Computed values

Cu (Fm-3m), dissolved Al / optB86b-vdW on r²SCAN geometries (remark: the same calculation in r2SCAN missed its lab check on differences between solutes) / equilibrium activation energy for diffusion by the vacancy mechanism, relative to its most stable site: 1.78 eV